Within HSE06 ΔSCF on r²SCAN+rVV10 geometries, a Cl atom (in AlCl2; bonded to Al, and to Al of the surface) of reacted AlCl3 (split into AlCl2 (on Al and F) and Cl (on Al)) on AlN (0001) face with adsorbed fluorine (F/top-layer Al atomic ratio = 0.75) (adsorbate coverage of 1.00 per nm²) (remark: not checked against measurements; the slab has an unscreened polarization field; other products may be lower) is found to have a core-level Cl 2p3/2 binding-energy shift (relative to Cl bonded to Al in gaseous AlCl3) of -0.06 eV.

Within HSE06 on r²SCAN geometries, an O atom (bonded to 2 In and 2 Zn at 1.99 to 2.18 Å) (the lower in coupling of 2 such) in amorphous indium zinc oxide with an atomic In:Zn ratio of 1:3 (no defects, quench #3) (remark: such values missed their lab check; a learned potential made the glass) is found to have a quadrupole coupling C_Q of ¹⁷O of -2.01 MHz.

Within rev-vdW-DF2, CH3NCCH2 on Si-terminated NiSi2(111) is found to have a zero-point energy change on adsorption of 0.07 eV, a net Bader charge on the adsorbate of -1.83 e, a work function change on adsorption (one adsorbate per 1.15 nm²) of -0.50 eV and a highest harmonic wavenumber of the adsorbate of 3008 cm-1.

Within GGA-PBEsol, wurtzite AlN with Mg on 33.3% of the cation sites and Ta on 16.7% of the cation sites (stress-free, one quasi-random Al24Mg16Ta8N48 cell) (remark: the same calculation in r2SCAN+rVV10 missed its lab check) is found to have an optical permittivity perpendicular to c of 5.44 and an optical permittivity along c of 6.01.

the reaction SiCl3N(C(CH3)(NCH(CH3)2))(CH(CH3)2)* → SiCl2N(C(CH3)(NCH(CH3)2))(CH(CH3)2)* + Cl* on Co/Si-terminated CoSi(100) was studied in optB88-vdW//rev-vdW-DF2 (remark: not checked against measurements; a lower, chelated state may have been missed), where its reaction energy (each species adsorbed separately) equals -1.73 eV.

one Cr atom on free-standing monolayer graphene with a single-hexagon pore of six missing atoms (relaxed adsorption geometry) was studied in r²SCAN+rVV10, where its Bader charge of Cr equals 1.16 e and its shortest Cr-C distance equals 1.97 Å.

Within transition-state theory on rev-vdW-DF2//r²SCAN+rVV10, the reaction RuO4 → RuO3* + O* at a full inhibitor layer of 2,2,6,6-tetramethyl-3,5-heptanedione (enol) (bound by Hthd → C11H19O2* + ½ H2; 1.9 per nm²) on clean Ru(0001) surface (1.57 nm² periodic slab, gas held at 10 Pa) (remark: not checked against measurements; from a constrained structure, not a true saddle; other bonds change too; the adsorbed precursor is ionized, so this holds only at about one per cell; the inhibitors move aside, over an unknown barrier; the top may be a constrained point on the way into the layer; with estimated vibrations) is found to have a log10 of the net rate per site in s⁻¹, ignoring competing reactions (150 °C) of 4.3, a log10 of the net rate per site in s⁻¹, ignoring competing reactions (250 °C) of 4.2 and a log10 of the net rate per site in s⁻¹, ignoring competing reactions (350 °C) of 4.0.

Within ωB97M-V//ωB97X-D3(BJ), the gas-phase dissociative electron attachment e⁻ + Hf(MeCp)2 → Hf(MeCp)⁻ + MeCp (remark: not checked against measurements; a ground state's spin is unsure) is found to have a thermochemical threshold energy at 0 K of 4.24 eV.